Calculated properties

* KPb<sub>2</sub>Ta<sub>3</sub>O<sub>10</sub> in No. 123: r2SCAN cell volume per atom 14.8 Å^3/atom
* PbGe<sub>4</sub>Se<sub>5</sub> in No. 160: HSE06 theoretical VBM–CBM gap 0.67 eV
* BeCO3 in Cc: HSE06 theoretical minimum direct band gap 7.59 eV
* Pt<sub>2</sub>SbTe<sub>2</sub> in No. 160: r2SCAN+rVV10 magnetic moment 0.00 μB per atom